monoclinic molybdenum diphosphide (MoP2) (space group C2/m), (001)-plane biaxial strain: +3%
functional: r2SCAN+D3(BJ)
average volume per atom: 15.0 Å³ per atom

orthorhombic Zn5MgS6 (space group Pmm2)
functional: PET-OMAD-S+D3(BJ) (machine-learned potential)
average volume per atom: 19.2 Å³ per atom

rhombohedral Cu2HgCd2S5 (space group R3m)
functional: GAM
average volume per atom: 23.8 Å³ per atom

CdHfO3 (space group R-3), +1.6% biaxial strain in the (10-10) plane
functional: GGA-PBEsol
average volume per atom: 13.2 Å³ per atom

rhombohedral TiSiC2 (space group R3m), (0001)-plane biaxial strain: -1%
functional: LDA
average volume per atom: 11.1 Å³ per atom

monoclinic BiRbO2 (space group C2/c)
functional: r²SCAN
average volume per atom: 21.4 Å³ per atom

rhombohedral YLiS2 (space group R-3m)
functional: vdW-DF3-opt2
average volume per atom: 19.9 Å³ per atom

monoclinic Ga2Fe2Ge (space group C2/m)
functional: SevenNet-0 (machine-learned potential)
remark: not the ground state
average volume per atom: 14.2 Å³ per atom